hydrogen-occupied oxygen vacancy (one H) in a-In-Ga-Zn-O, metal atomic ratio In:Ga:Zn = 10:1:1, H bound to a pair of In atoms at distances of 1.76 and 2.25 Å, q = -1, no O closer to H than the one at 2.38 Å by r²SCAN (remark: a learned potential made the glass; this method's wavenumbers just missed their lab check) -> maximum harmonic vibrational wavenumber of H 1651 1/cm, Bader atomic charge of H -0.37 e
interstitial hydrogen in amorphous indium gallium zinc oxide (In:Ga:Zn = 1:2:1), -1 charge state, H–Zn and H–Ga bond lengths 1.67 and 1.86 Å, shortest H···O distance 2.47 Å by r²SCAN (remark: a learned potential made the glass; this method's wavenumbers just missed their lab check) -> maximum harmonic vibrational wavenumber of H 1477 1/cm, Bader atomic charge of H -0.48 e
an O vacancy holding one H in amorphous In-Ga oxide (In:Ga = 3:1), charge +1, with H bonded to Ga at 1.62 Å, In at 2.01 Å, and 2.75 Å from the nearest O by r²SCAN (remark: a learned potential made the glass; this method's wavenumbers just missed their lab check) -> maximum harmonic vibrational wavenumber of H 1705 1/cm, Bader atomic charge of H -0.45 e
a-In2O3 with interstitial H, q = -1, d(H–In) = 1.84, 2.02, 2.18 Å, shortest d(H–O) = 2.36 Å by r²SCAN (remark: a learned potential made the glass; this method's wavenumbers just missed their lab check) -> maximum harmonic vibrational wavenumber of H 1608 1/cm, Bader atomic charge of H -0.47 e